1. single Ir atom adsorbed on Co(0001): RPBE (remark: the same calculation in r2SCAN+rVV10 missed its lab check on metal adatoms) Ead, free-atom reference (negative for exothermic adsorption) -4.974 eV
2. Ir monomer on bare MgO(100): PBEsol (remark: the same calculation in r2SCAN+rVV10 missed its lab check on metal adatoms) Ead, free-atom reference (negative for exothermic adsorption) -2.415 eV
3. a single W adatom on Cu(100) with Sn in a quarter of its top layer: r2SCAN+rVV10 (remark: this method missed its lab check on metal adatoms; the adatom is metastable, as it's lower once it enters or rearranges the surface; the added element's arrangement is assumed) Ead, free-atom reference (negative for exothermic adsorption) -3.141 eV
4. single Ru adatom on a pseudomorphic Ru monolayer on Ir(111): r2SCAN+rVV10 (remark: this method missed its lab check on metal adatoms; the added element's arrangement is assumed) Ead, free-atom reference (negative for exothermic adsorption) -5.671 eV
5. Mo monomer on Ta(110) with a quarter of the first-layer atoms replaced by Bi: PBEsol (remark: the same calculation in r2SCAN+rVV10 missed its lab check on metal adatoms; the adatom is metastable, as it's lower once it enters or rearranges the surface; the adatom is partly embedded, or the surface buckles under it; the added element's arrangement is assumed) Ead, free-atom reference (negative for exothermic adsorption) -5.102 eV
6. a single Cu adatom on Rh(111) under 3% of biaxial compression: RPBE (remark: the same calculation in r2SCAN+rVV10 missed its lab check on metal adatoms) Ead, free-atom reference (negative for exothermic adsorption) -2.560 eV
7. single adsorbed chromium atom on bare (0001)-oriented theta-TaN terminated by its tantalum plane: RPBE (remark: the same calculation in r2SCAN+rVV10 missed its lab check on metal adatoms) Ead, free-atom reference (negative for exothermic adsorption) -3.042 eV
8. a single H adatom on Ni(111): RPBE (remark: not checked against measurements) Ead, free-atom reference (negative for exothermic adsorption) -2.701 eV
9. single Au adatom on a pseudomorphic Au monolayer on Ru(0001): PBEsol (remark: the same calculation in r2SCAN+rVV10 missed its lab check on metal adatoms; the added element's arrangement is assumed) Ead, free-atom reference (negative for exothermic adsorption) -2.618 eV
10. Cu monomer on W(110) with a quarter of the first-layer atoms replaced by Au: r2SCAN+rVV10 (remark: this method missed its lab check on metal adatoms; the added element's arrangement is assumed) Ead, free-atom reference (negative for exothermic adsorption) -3.951 eV
11. single Rh atom adsorbed on Ti(0001): RPBE (remark: the same calculation in r2SCAN+rVV10 missed its lab check on metal adatoms) Ead, free-atom reference (negative for exothermic adsorption) -6.163 eV
12. single W atom adsorbed on Au(111): r2SCAN+rVV10 (remark: this method missed its lab check on metal adatoms; the adatom is metastable, as it's lower once it enters or rearranges the surface) Ead, free-atom reference (negative for exothermic adsorption) -3.078 eV
13. a single Ru adatom on Mo(110) with Cu in a quarter of its top layer: PBEsol (remark: the same calculation in r2SCAN+rVV10 missed its lab check on metal adatoms; the added element's arrangement is assumed) Ead, free-atom reference (negative for exothermic adsorption) -7.006 eV
14. single Fe adatom on the bare Ti termination of TiN(111): rev-vdW-DF2 (remark: the same calculation in r2SCAN+rVV10 missed its lab check on metal adatoms; functionals disagree on its spin) Ead, free-atom reference (negative for exothermic adsorption) -4.303 eV
15. a single Mn adatom on monolayer 1T-HfS2: HSE06+D3(BJ)//r2SCAN+rVV10 (remark: the same calculation in r2SCAN+rVV10 missed its lab check on metal adatoms; the program warned about an electronic state; may depend on the cell and k-mesh) Ead, free-atom reference (negative for exothermic adsorption) -1.946 eV
16. a single Ir adatom on Si(100)-(2×1), with one Cl on each dimer atom: rev-vdW-DF2 (remark: the same calculation in r2SCAN+rVV10 missed its lab check on metal adatoms; the adatom is metastable, as it's lower once it enters or rearranges the surface; it lies within the top layers, so is no ordinary adatom) Ead, free-atom reference (negative for exothermic adsorption) -5.996 eV
17. single W atom adsorbed on Pd(111): PBEsol (remark: the same calculation in r2SCAN+rVV10 missed its lab check on metal adatoms) Ead, free-atom reference (negative for exothermic adsorption) -6.299 eV
18. isolated Bi adatom on single-layer MoS2: r2SCAN+rVV10 (remark: this method missed its lab check on metal adatoms) Ead, free-atom reference (negative for exothermic adsorption) -0.324 eV
19. individual Al ad-atom on Al(111) whose topmost layer has one in four atoms replaced by In: RPBE (remark: the same calculation in r2SCAN+rVV10 missed its lab check on metal adatoms; the added element's arrangement is assumed) Ead, free-atom reference (negative for exothermic adsorption) -2.628 eV